Computed values

Calculations on the reaction MoOCl4 → MoOCl4* (with its Mo=O added across a bond of the surface's Si, which opens) on a-SiO2 in the dried state (surface concentration of free OH: 1.4/nm²) with Si sites that are strained and exposed (lateral cell area 1.45 nm², under 10 Pa of gas) with transition-state theory on rev-vdW-DF2//r2SCAN+rVV10 (remark: this method missed its lab check on sticking probabilities; one patch of a glass that a learned potential made; the product can fall back, so it assumes a further step that takes 1 s; the slab has a lower form; with estimated vibrations) yield a lg(r_net / s⁻¹) per site, competing pathways excluded, T = 150 °C of 1.2, a lg(r_net / s⁻¹) per site, competing pathways excluded, T = 250 °C of -1.3, a lg(r_net / s⁻¹) per site, competing pathways excluded, T = 350 °C of -3.3 and a lg(r_net / s⁻¹) per site, competing pathways excluded, T = 450 °C of -4.7.